DFT results

* WSi₂, slab cut parallel to the (110) plane, ~11 Å thick: SCAN work function 4.33 eV
* RuRh (R-3m), (11-20) surface, 4.0 Å film: DFT-PBE work function 4.31 eV
* NbTi3O8 (Pmm2): DFT-r2SCAN density of states within about 0.4 eV of the Fermi level 0.482 states/eV per atom
* TaWN2 (P-6m2), O substituting for N, 1 in 18: DFT-r2SCAN lattice constant a 2.900 Å, lattice constant c 5.825 Å, mean distance from the doped site to its 6 nearest neighbours 2.297 Å, change in volume per atom 0.811 %
* orthorhombic CuAl₂ (Cmcm), (010) slab, 11.7 Å thin film: EAM (force field) surface energy 1.34 J/m2
* rhombohedral BiSnSbTe₄ (R3m): DFT (LDA) theoretical smallest direct gap 0.184 eV
* gamma-TeO2 (P212121), (010) surface, 10.2 Å film: DFT-r2SCAN ionization energy 6.03 eV
* fcc Ti, (110) slab, 11.5 Å thin film: DFT-PBE theoretical band gap 0.00 eV; vs measured: bulk Ti (P63/mmc): band gap = 0 eV (a metal, no gap)